Computed values

## ScTeS2 in P21/m, #11
rev-vdW-DF2 results
remark: doubtful
electronic density of states near the Fermi level (within about 0.4 eV): 0.206 states/eV per atom

## NbVMo2 in Fm-3m, #225
DFT (r2SCAN) results
ΔE_f: -0.10 eV/atom

## SrLa4Ag5 in P4/mmm, #123, (110) facet, slab thickness = 8.0 Å
AM05 results
remark: doubtful: it includes the strain energy of another functional's geometry
surface energy per unit area: 0.88 J m⁻²

## Ga7AlP4As4 in P3m1, #156, Ge dopant on an As site (Ge(As)) (site 4 of 4), site fraction 1/12
SevenNet-l3i5+D3(BJ) (machine-learned potential) results
ΔE_sub: 0.90 eV